DFT results

r2SCAN gives Ni2RhCu5 (space group Pbam) a partial DOS of Ni 3d states at EF per eV and Ni atom of 1.12, a partial DOS of Rh 4d states at EF per eV and Rh atom of 1.55 and a partial DOS of Cu 3d states at EF per eV and Cu atom of 0.17.
r2SCAN+U predicts that BaBi4Cu3O12 (space group Im-3) has a partial DOS of Ba 5d states at EF per eV and Ba atom of 0.005, a partial DOS of Bi 6s states at EF per eV and Bi atom of 0.12, a partial DOS of Bi 6p states at EF per eV and Bi atom of 0.021, a partial DOS of Cu 3d states at EF per eV and Cu atom of 0.076 and a partial DOS of O 2p states at EF per eV and O atom of 0.12.
r2SCAN predicts that Y5In3 (space group I4/mcm) has a partial DOS of Y 4d states at EF per eV and Y atom of 0.60, a partial DOS of In 5s states at EF per eV and In atom of 0.014 and a partial DOS of In 5p states at EF per eV and In atom of 0.31.
r2SCAN+rVV10 gives Ba3PdAs4 (space group Immm) a partial DOS of Ba 5d states at EF per eV and Ba atom of 0.12, a partial DOS of Pd 4d states at EF per eV and Pd atom of 0.26, a partial DOS of As 4s states at EF per eV and As atom of 0.018 and a partial DOS of As 4p states at EF per eV and As atom of 0.25.